Simulation summary

formula  space group  case  theory  remark  result
4H-silicon carbide  -  Vac_{C}-Sc_{Si} associate, 4H polytype, charge 0, spin 1/2, on the hexagonal site of C and the quasi-cubic site of Si, about Cs symmetry, nucleus: Sc with 4 C at 2.13 to 2.91 Å, part of the defect, 2.84 Å from the atom with the most spin  DD-PBE0 on HSE06 geometries  not checked against measurements  quadrupole coupling eQVzz/h of ⁴⁵Sc -6.72 MHz
HfO2  Pca21  Sc on Hf's site, charge +1, spin 1, about C1 symmetry, nucleus: Sc with 7 O at 2.08 to 2.28 Å, part of the defect, 2.15 Å from the atom with the most spin  r2SCAN on HSE06 geometries  not checked against measurements; a lower, rearranged state exists; the electron may be partly the host's own; the sign means little, as η is near 1  quadrupole coupling eQVzz/h of ⁴⁵Sc -14.2 MHz
HfZrO4  Pc  La on Hf's site next to Sc on Hf's site, polar orthorhombic phase, Hf and Zr in alternate (001) planes, charge -1, spin 1/2, about C1 symmetry, nucleus: Sc with 7 O at 2.06 to 2.31 Å, part of the defect, 2.1 Å from the atom with the most spin  HSE06  not checked against measurements; this charge is never the stable one  quadrupole coupling eQVzz/h of ⁴⁵Sc 21.7 MHz; field-gradient asymmetry η 0.76
wurtzite gallium nitride  -  N_{i}-Sc_{Ga} associate, charge +2, spin 1/2, about Cs symmetry, nucleus: Sc with 6 N at 2.02 to 2.40 Å, part of the defect, 2.36 Å from the atom with the most spin  PBEsol on HSE06 geometries  not checked against measurements  quadrupole coupling eQVzz/h of ⁴⁵Sc -46.2 MHz